Calculated properties

formula & space group & theory & heat of formation [eV per atom] \\
\hline
Ni8GaAl & R-3m & r2SCAN & -0.26 \\